Task: estimate the DFT (r2SCAN) result for monoclinic Ag2Nb4O11 (Cc).
Answer: elastic tensor component C44 36.8 GPa, elastic tensor component C55 42.5 GPa, elastic tensor component C66 16.9 GPa, elastic tensor component C15 -9.3 GPa, elastic tensor component C25 -12.1 GPa and elastic tensor component C35 -21.6 GPa

Task: estimate the DFT (r2SCAN) result for monoclinic LaWBO6 (P21).
Answer: elastic tensor component C11 179 GPa, elastic tensor component C12 87.4 GPa, elastic tensor component C13 87.9 GPa, elastic tensor component C22 163 GPa, elastic tensor component C23 78.9 GPa and elastic tensor component C33 173 GPa